Crystal & Space group & Functional & E$_f$ [eV atom⁻¹] \\
\hline
ZnHfN2 & P3m1 & PET-OMat-S (machine-learned potential) & -1.1 \\